{"compound": "β-Si3N4(0001) (6.0 NH2/nm², 6.0 NH/nm²)", "system": "O atom (in C3H9HfO3; bonded to C and Hf; one of 3 alike) of the adsorbed product of the step N-H* + Hf(OMe)4 → N-Hf(OMe)3* + MeOH, at a coverage of 0.67/nm²", "method": "r2SCAN on r2SCAN+rVV10 geometries", "remark": "the product may have lower forms", "Bader effective charge of oxygen in the ground state [e]": -1.24, "Bader charge of O with the core hole (hole charge included) [e]": -0.72, "ΔN_Bader of the adsorbate (core-hole state minus ground state, overestimates charge transfer)": 0.19, "spread of the O 1s initial-state shifts across like atoms (highest minus lowest) [eV]": 0.26}
{"compound": "a-SiO2", "system": "one Cl2 molecule", "method": "r2SCAN+rVV10", "remark": "not checked against measurements; a learned potential made the glass", "activation energy for permeation, from the gas phase to the top of the easiest path through the glass (median of 5 cells) [eV]": 1.21, "zero-point-corrected permeation barrier (maximum along the most favorable pathway through the glass, referenced to the isolated gas-phase species, median of 5 simulation cells) [eV]": 1.25, "median diffusion barrier over 5 cells (highest point on the lowest-barrier path through the glass, relative to the lowest-energy site) [eV]": 1.83, "E_top − E_site for diffusion, ZPE included (highest point of the easiest path through the glass above the lowest-energy site, 5-cell median) [eV]": 1.84}
{"compound": "amorphous InGaZnO4", "system": "O atom (bonded to 3 In and 1 Ga; to 3 In without the defect; 2.75 Å from the defect) at an O vacancy holding one H (charge -1; as H on metal; the missing O was bonded to 2 In and 1 Ga; nearest metals Ga at 2.1 Å, Ga at 2.3 Å, In at 2.6 Å, In at 2.8 Å and In at 3.5 Å)", "method": "r2SCAN", "remark": "not checked against measurements; a learned potential made the glass; it may ionize in a larger cell; metals trap two of the electrons, and in HSE06 such forms are almost never as stable as charge +1; without the cell's charged background, about 0.2 eV higher per unit of positive charge; with the core hole its sign may differ", "initial-state O 1s core-level shift (CLS) from the mean O binding energy in the defect-free film [eV]": 0.24, "initial-state oxygen 1s core-electron binding energy minus that of the same atom without the defect [eV]": 0.62}
{"compound": "erbium-doped Hf0.5Zr0.5O2, monoclinic P21/c polymorph, 12.5% cation-site substitution, 3.12% of O sites vacant as compensation", "system": "zero stress, one Hf14Zr14Er4O62 special quasirandom structure (SQS)", "method": "r2SCAN+rVV10", "mean Er charge state from Bader partitioning, positive for electron loss [e]": 2.21, "mean Hf charge state from Bader partitioning, positive for electron loss [e]": 2.71, "mean Zr charge state from Bader partitioning, positive for electron loss [e]": 2.68, "mean O charge state from Bader partitioning, positive for electron loss [e]": -1.36}
{"compound": "ring opening of adsorbed cyclo[C(CH2CH3)(O)CHCHCHCH] to CH3CH2C(O)CHCHCHCH* on Mo(110)", "method": "RPBE//rev-vdW-DF2", "remark": "not checked against measurements", "reaction energy E_rxn, non-interacting separate adsorbates [eV]": -0.30}
{"compound": "polar o-HfO2 co-doped on the cation sublattice with Y (6.25%) and Nb (6.25%)", "system": "zero stress, one Hf28Y2Nb2O64 special quasirandom structure (SQS)", "method": "r2SCAN+rVV10", "remark": "not checked against measurements", "bulk modulus (Voigt–Reuss–Hill average) [GPa]": 220, "Hill average of the shear modulus, μ_H [GPa]": 116}
{"compound": "gas-phase reaction [V(NH2)4]2 → 2 V(NH2)4", "method": "a collision-limit estimate on PBE0-D3(BJ)", "remark": "not checked against measurements; a ground state's spin is unsure; at the collision or kT/h limit", "upper-limit estimate of log10(k_∞ / s⁻¹) at T = 300 °C": 13.1, "upper-limit estimate of log10(k_∞ / s⁻¹) at T = 400 °C": 13.1}
{"compound": "uncovered (111) face of copper", "system": "C atom (bonded to H and 2 C, and to Cu of the surface) of intact adsorbed hexafluoroacetylacetone (enol), at a coverage of 1.14/nm²", "method": "RPBE ΔSCF on r2SCAN+rVV10 geometries", "remark": "not checked against measurements", "core-level C 1s binding-energy shift (relative to C bonded to H and 2 C in gaseous Hhfac, after adding the adsorbate-free surface's work function) [eV]": -2.76}